{"compound": "Si(110) surface covered with adsorbed hydrogen", "system": "reaction GeH4(g) + H* → GeH3* + H2(g) (exchange with a surface group; the molecule's Ge atom gives one of its own H atoms to the leaving group, and takes the surface's) at a surface Si atom, in-plane supercell area 1.25 nm²", "method": "ωB97M-V//r2SCAN+rVV10 with a CCSD(T) cluster correction", "remark": "not checked against measurements", "activation energy from the adsorbed state [eV]": 2.22, "TS energy vs. separated reactants [eV]": 2.03, "barrier for the back reaction of the adsorbed products [eV]": 2.30, "energetic span δE, max(E_j − E_i) with state j after state i, desorption included [eV]": 2.22}
{"compound": "methylated amorphous SiO2 (a model of SiOCH), with 2.8 Si-CH3 and 1.4 OH per nm²", "system": "reaction O-H* + Ge2H6 → O-GeH3* + GeH4, 1.45 nm² cell", "method": "r2SCAN+rVV10", "remark": "this method missed its lab check on barriers; one patch of a glass that a learned potential made; the slab may have a lower form", "activation barrier from the adsorbed state [eV]": 2.12, "apparent activation energy relative to the separated reactants [eV]": 1.70}
{"compound": "otherwise bare Si(001)-(2×1)", "system": "reaction SiH2Cl* → SiH2* + Cl* (decomposition of an adsorbed fragment; the group's Cl moves to a surface Si atom that is three or more bonds from its site, and its Si atom bonds to a surface Si atom that is two bonds from its site) at the two atoms of one dimer (Si-SiH2Cl and Ge-Cl), in-plane supercell area 2.36 nm²", "method": "rev-vdW-DF2//r2SCAN+rVV10", "remark": "r2SCAN+rVV10 missed its lab check on barriers; a lower path may exist; a state with two lone dangling bonds may have a lower, spin-polarized form", "activation barrier [eV]": 0.55, "reverse reaction barrier [eV]": 0.89}